First-principles data

formula, method, remark, "vertical distance of Ta above the outermost atomic plane, charge 0 [Å]", "net atomic charge of Ta from Bader analysis, charge state 0 [e]", "spin magnetic moment per supercell, charge state -1 [μ_B]", nearest-neighbor distance of the Ta atom (to S) in the -1 charge state [Å], "vertical distance of Ta above the outermost atomic plane, charge -1 [Å]", "net atomic charge of Ta from Bader analysis, charge state -1 [e]"
Ta adsorbed on free-standing single-layer 2H-MoS2, DFT-HSE06, "the same atoms are lower as another defect; such sites, shapes and spins missed their lab check", 0.21, 1.42, 0.0, 2.32, 0.07, 1.40